DFT results

HSE06 gives a neutral V_Rh center in rhodium tin antimonide Rh₆SnSb [Fm-3m] (32-atom cell, from the pure elements) (remark: doubtful: it includes the strain energy of another functional's geometry) a formation energy of 2.1 eV.
PBEsol gives a neutral Ba vacancy in Ba2Pd6SiAs [R-3m] (30-atom cell, from the pure elements) a formation energy of 3.7 eV.
r²SCAN gives a neutral N interstitial in TaWCr2 [P4/mmm] (32-atom cell, from the pure elements) a formation energy of -1.1 eV.
WC gives a neutral V_K center in potassium zinc antimonide KZnSb [P-6m2] (24-atom cell, from the pure elements) (remark: doubtful: it includes the strain energy of another functional's geometry) a formation energy of 2.0 eV.
MACE-MPA-0 (machine-learned potential) predicts that a neutral V_Pt center in SnPtSSe₃ [P3m1] (24-atom cell, from the pure elements) (remark: doubtful: it includes the strain energy of another functional's geometry) has a formation energy of 3.5 eV.
r²SCAN predicts that a neutral Br vacancy in CuGaBr4 [I-4] (30-atom cell, from the pure elements) has a formation energy of 2.8 eV.
PBEsol predicts that a neutral Ga-on-Sb antisite in GaGe2Sb [I-42d] (32-atom cell, from the pure elements) has a formation energy of 0.2 eV.
r²SCAN gives a neutral Hᵢ center in indium gallium aluminum arsenide In₃Ga₄AlAs₈ [Amm2] (32-atom cell, from the pure elements) (remark: doubtful) a formation energy of 1.7 eV.
HSE06 gives a neutral Cᵢ center in Ca-Y-Rh compound CaY₂Rh₉ [C2/m] (36-atom cell, from the pure elements) (remark: doubtful: it includes the strain energy of another functional's geometry) a formation energy of 1.2 eV.
r²SCAN gives a neutral V_Sn center in Ag-Sn compound AgSn₂ [I4/mmm] (27-atom cell, Ag-rich) a formation energy of 0.4 eV.
rMS-RPBEl predicts that a neutral H interstitial in Sc4IrNi2 [R-3m] (28-atom cell, from the pure elements) (remark: doubtful: it includes the strain energy of another functional's geometry) has a formation energy of -0.4 eV.
SOGGA gives a neutral V_Ga center (next to 8 Ga, 2 Sr and 2 Zn) in Sr-Zn-Ga compound SrZn₃Ga₉ [P-1] (26-atom cell, from the pure elements) (remark: doubtful: it includes the strain energy of another functional's geometry) a formation energy of 0.5 eV.
MS-B86bl predicts that a neutral Cu vacancy (site 1 of 5) in Cu5Si [Cm] (36-atom cell, Cu-rich) (remark: doubtful: it includes the strain energy of another functional's geometry) has a formation energy of 0.8 eV.
r2SCAN+rVV10 gives a neutral V_Ni center (site 2 of 2) in calcium nickel ruthenium oxide CaNi₂RuO₆ [R3] (40-atom cell, from the pure elements) a formation energy of 2.1 eV.
r2SCAN+rVV10 predicts that a neutral Va_V center (16-fold site) in Ti-V compound Ti₂V₁₁ [R-3m] (52-atom cell, V-rich) has a formation energy of 5.1 eV.
PBEsol gives a neutral Rh_Ti center in Ti-Rh-Al compound Ti₆Rh₇Al₁₆ [Fm-3m] (29-atom cell, from the pure elements) a formation energy of -0.1 eV.